Calculated properties

According to LAK, Cd4S2TeSe (I-4m2) (remark: doubtful: the cell and its end members may not have kept one structure) has an energy of mixing from Cd2SSe and Cd2STe in the I41/amd structure of 15.97 meV/atom.